{"formula": "polar o-ZrO2 with 12.5% of the cations replaced by La and 3.12% of the O sites left vacant as compensation", "case": "in-plane lattice fixed to the polar phase's (001) plane at -2% biaxial strain, most stable orientation of this phase, one Zr28La4O62 special quasirandom structure", "xc": "r2SCAN+rVV10", "remark": "the best-oriented polar phase is strongly distorted", "cell volume normalised by the number of cation sites [Å³]": 34.70, "average in-plane stress (positive = tensile, negative = compressive) [GPa]": -5.1}
{"formula": "α-cristobalite SiO2(101) with 4.9 single silanols per nm²", "case": "band of the Si-O stretch of OH bonded to Si (mixed with the motion of the slab's own bonds; the higher in wavenumber of 2 such; one mode per cell) at the reacting site before the step O-HfCl3* + H2O2 → O-HfCl2(OOH)* + HCl (earlier: HfCl4 binds at O-H and loses Cl as HCl), 1.6 nm² cell", "xc": "HSE06-D3(BJ)", "remark": "such values missed their lab check in r2SCAN+rVV10", "ω_harm [cm-1]": 992}